Calculated properties

Task: estimate the DFT (LDA) result for a neutral H interstitial in GeSi3 (P3m1) (48-atom cell, Si-rich) (remark: doubtful: it includes the strain energy of another functional's geometry).
Answer: formation enthalpy 1.21 eV

Q: What does DFT-PBEsol give for Ba<sub>i</sub><sup>0</sup> in cubic BaZrO<sub>3</sub> (40-atom cell, from the pure elements) (remark: doubtful)?
A: The formation enthalpy is 8.62 eV.

Q: What does PW91 give for N<sub>i</sub><sup>0</sup> in WRh<sub>3</sub> intermetallic (No. 194) (under +1% of biaxial strain in the (0001) plane, 24-atom cell, Rh-rich) (remark: doubtful: it includes the strain energy of another functional's geometry)?
A: The formation enthalpy is 1.19 eV.

Task: estimate the DFT-r2SCAN result for O<sub>i</sub><sup>0</sup> in magnesium manganese fluoride (MgMn<sub>3</sub>F<sub>8</sub>) (No. 71) (24-atom cell, from the pure elements) (remark: doubtful: it includes the strain energy of another functional's geometry).
Answer: formation enthalpy 1.15 eV

Q: What does DFT-PBEsol give for Va<sub>S</sub><sup>0</sup> in Zn<sub>4</sub>SeS<sub>3</sub> (No. 215) (32-atom cell, from the pure elements)?
A: The formation enthalpy is 3.83 eV.

Task: estimate the MACE-MPA-0+D3(BJ) (machine-learned potential) result for H<sub>i</sub><sup>0</sup> in w-BAs (36-atom cell, As-rich).
Answer: formation enthalpy 1.03 eV

Q: What does MACE-MPA-0 (machine-learned potential) give for Va<sub>O</sub><sup>0</sup> (site 1 of 2) in GeSiO<sub>4</sub> (No. 20) (24-atom cell, from the pure elements)?
A: The formation enthalpy is 4.46 eV.

Q: What does DFT-PBE give for O<sub>i</sub><sup>0</sup> in C40 WSi<sub>2</sub> (27-atom cell, W-rich) (remark: doubtful: it includes the strain energy of another functional's geometry)?
A: The formation enthalpy is 1.66 eV.

Q: What does PBE+D3(BJ) give for Va<sub>O</sub><sup>0</sup> in low cristobalite (SiO<sub>2</sub>) (24-atom cell, O-rich) (remark: doubtful: it includes the strain energy of another functional's geometry)?
A: The formation enthalpy is 5.00 eV.

Task: estimate the DFT-PBE result for P<sub>Al</sub><sup>0</sup> in gallium aluminum phosphide (GaAlP<sub>2</sub>) (No. 115) (32-atom cell, from the pure elements) (remark: doubtful: it includes the strain energy of another functional's geometry).
Answer: formation enthalpy 3.20 eV

Q: What does DFT-PBE give for Va<sub>Ru</sub><sup>0</sup> in RuCuAl<sub>4</sub> intermetallic (No. 166) (24-atom cell, from the pure elements)?
A: The formation enthalpy is 1.61 eV.

Q: What does DFT-r2SCAN give for In<sub>i</sub><sup>0</sup> in cadmium indium gallium oxide (Cd<sub>2</sub>InGa<sub>3</sub>O<sub>8</sub>) (No. 166) (28-atom cell, from the pure elements) (remark: doubtful: it includes the strain energy of another functional's geometry)?
A: The formation enthalpy is 4.91 eV.

Task: estimate the MACE-MPA-0+D3(BJ) (machine-learned potential) result for Va<sub>O</sub><sup>0</sup> in lithium niobium oxide (LiNbO<sub>2</sub>) (No. 194) (32-atom cell, from the pure elements).
Answer: formation enthalpy 5.73 eV

Task: estimate the SevenNet-l3i5 (machine-learned potential) result for S<sub>Te</sub><sup>0</sup> in ReSTe (No. 119) (24-atom cell, from the pure elements).
Answer: formation enthalpy -0.18 eV

Task: estimate the DFT-PBE result for Va<sub>O</sub><sup>0</sup> (next to 1 O, 2 Si and 1 Sn) in SnGeSi<sub>2</sub>O<sub>8</sub> (No. 65) (24-atom cell, from the pure elements).
Answer: formation enthalpy 3.42 eV

Q: What does DFT (LDA) give for a neutral In interstitial in Y2InN3 (I4/mmm) (30-atom cell, from the pure elements) (remark: doubtful: it includes the strain energy of another functional's geometry)?
A: The formation enthalpy is 6.45 eV.